According to DD-r2SCAN + one-dimensional multiphonon theory with HSE06 coupling, the nitrogen–zinc complex ($\mathrm{N_{O}}$–$\mathrm{Zn_{Ga}}$) in monoclinic IGZO in #10 (cation-ordered structure, O site coordinated by 1 Ga + 3 In, average distance 2.15 Å, total magnetic moment 1 μB for q = +3 and 2 μB for q = +2, metastable configuration for q = +2) (remark: it has rearranged away from the named sites; an unsure charge correction; from an extrapolated curve; near or past the s-wave limit, so it only shows fast capture; such values missed their lab check badly, and real capture can be far faster) has a direct multiphonon electron capture cross-section at room temperature, charge state +3 of 8.3e-12 cm². According to r2SCAN + one-dimensional multiphonon theory with HSE06 coupling, antisite silicon on the hafnium sublattice in tetragonal hafnium silicate in #141 (M$_{tot}$ = 1 μ_B at q = -1, M$_{tot}$ = 0 μ_B at q = -2) (remark: the repulsion is overstated; such values missed their lab check badly, and real capture can be far faster) has a direct multiphonon electron capture cross-section at room temperature, charge state -1 of 1.4e-19 cm². At the r2SCAN + one-dimensional multiphonon theory with HSE06 coupling level, Mg on Ti's site in anatase TiO2 in I41/amd (net spin 2 μB at charge +2 and 1 μB at charge +1) (remark: the same atoms are lower as another defect; one charge would lose its carrier to a band; the host also self-traps holes; from an extrapolated curve; such values missed their lab check badly, and real capture can be far faster) shows a σ$_p$ (direct multiphonon, 300 K, q = +1) of 2.4e-19 cm². At the HISS + one-dimensional multiphonon theory with HSE06 coupling level, the vacancy–hydrogen complex ($\mathrm{V_{O}}$–$\mathrm{H_{i}}$) in ordered Hf$_{0.5}$Zr$_{0.5}$O$_2$ in #7 (O site, 1 Hf + 2 Zr neighbours at a mean 2.11 Å, net moment 0 μB at charge -1 and 1 μB at charge -2, metastable form at charge -1) (remark: such values missed their lab check badly, and real capture can be far faster) shows a direct multiphonon electron capture cross-section at room temperature, charge state -1 of 1.4e-16 cm². According to HISS + one-dimensional multiphonon theory with HSE06 coupling, the ruthenium interstitial in 4H-silicon carbide (total magnetic moment 1 μB for q = +1 and 0 μB for q = 0, metastable configuration at q = 0) (remark: one charge is never the lowest (negative U); a lower electronic state was found; near or past the s-wave limit, so it only shows fast capture; such values missed their lab check badly, and real capture can be far faster) has a direct multiphonon electron capture cross-section at room temperature, charge state +1 of 1.6e-13 cm². At the r2SCAN + one-dimensional multiphonon theory with HSE06 coupling level, silicon substituting for aluminum in θ-alumina in #12 (4-coordinate Al site, mean Al–O bond length 1.77 Å, spin-only moments 0 μB (charge +1) and 1 μB (charge 0)) (remark: one charge is never the lowest (negative U); from an extrapolated curve; other routes probably dominate; such values missed their lab check badly, and real capture can be far faster) shows a direct multiphonon electron capture cross-section at room temperature, charge state +1 of 4.4e-20 cm². At the HISS + one-dimensional multiphonon theory with HSE06 coupling level, zinc substituting for indium in cubic indium oxide (6-coordinate In site, mean In–O bond length 2.19 Å, spin-only moments 2 μB (charge +1) and 1 μB (charge 0)) (remark: the same atoms are lower as another defect; the carrier changes its orbital on the way; the host also self-traps holes; from an extrapolated curve; such values missed their lab check badly, and real capture can be far faster) shows a σ$_p$ (direct multiphonon, 300 K, q = 0) of 2.1e-15 cm². At the DD-r2SCAN + one-dimensional multiphonon theory with HSE06 coupling level, lanthanum substituting for hafnium in orthorhombic hafnium oxide in #29 (M$_{tot}$ = 3 μ_B at q = +2, M$_{tot}$ = 2 μ_B at q = +1) (remark: the same atoms are lower as another defect; the spin is unsure; from an extrapolated curve; such values missed their lab check badly, and real capture can be far faster) shows a σ$_p$ (direct multiphonon, 300 K, q = +1) of 1.2e-16 cm². At the HSE06 + one-dimensional multiphonon theory level, the zirconium–vacancy complex ($\mathrm{Zr_{Si}}$–$\mathrm{V_{Si}}$) in alpha-quartz silica (M$_{tot}$ = 1 μ_B at q = -1, M$_{tot}$ = 0 μ_B at q = -2) (remark: the same atoms are lower as another defect; it has rearranged away from the named sites; the repulsion is overstated; depends on where the coupling is taken; such values missed their lab check badly, and real capture can be far faster) shows a direct multiphonon electron capture cross-section at room temperature, charge state -1 of 1.5e-23 cm², a direct multiphonon electron capture cross-section at 450 K, charge state -1 of 3.1e-22 cm², a direct multiphonon electron capture coefficient at room temperature for the defect in charge state -1 of 2.5e-16 cm³/s and an E$_a$ of the electron capture cross section around 300 K, defect initially in charge state -1 of 0.19 eV. According to HISS + one-dimensional multiphonon theory with HSE06 coupling, a vacancy of O in cubic Sc2O3 in Ia-3 (net spin 1 μB at charge +1 and 0 μB at charge 0) (remark: other routes probably dominate; such values missed their lab check badly, and real capture can be far faster) has a direct multiphonon electron capture cross-section at room temperature, charge state +1 of 1.5e-16 cm². According to r2SCAN + one-dimensional multiphonon theory with HSE06 coupling, the carbon interstitial in monoclinic zirconia in #14 (total magnetic moment 1 μB for q = -1 and 0 μB for q = -2, metastable configuration at q = -2) (remark: one charge is never the lowest (negative U); the host also self-traps holes; other routes probably dominate; such values missed their lab check badly, and real capture can be far faster) has a σ$_p$ (direct multiphonon, 300 K, q = -2) of 2.1e-20 cm². According to HSE06 + one-dimensional multiphonon theory, rhodium substituting for gallium in gallium arsenide (M$_{tot}$ = 0 μ_B at q = +2, M$_{tot}$ = 1 μ_B at q = +1) (remark: one charge would lose its carrier to a band; such values missed their lab check badly, and real capture can be far faster) has a σ$_p$ (direct multiphonon, 300 K, q = +1) of 1.8e-16 cm², a σ$_p$ (direct multiphonon, 150 K, q = +1) of 3.3e-17 cm², a σ$_p$ (direct multiphonon, 450 K, q = +1) of 3.1e-16 cm², a direct multiphonon rate coefficient for hole capture at room temperature into the defect with initial charge q = +1 of 2.8e-09 cm³/s and an activation energy of the hole capture cross section near 300 K for charge state +1 of 0.04 eV.